DFT results

Hf<sub>2</sub>Zr<sub>6</sub>ON (space group Fm-3m) | HSE12 (remark: doubtful: it includes the strain energy of another functional's geometry) | mixing energy relative to HfZr<sub>3</sub>O and HfZr<sub>3</sub>N in the Pm-3m structure: -10.71 meV/atom